formula  symmetry  system  method  ionization energy [eV]
α-magnesium pyrovanadate  P2$_{1}$/c, No. 14  (0 1 0)-oriented surface  r²SCAN+rVV10  8.45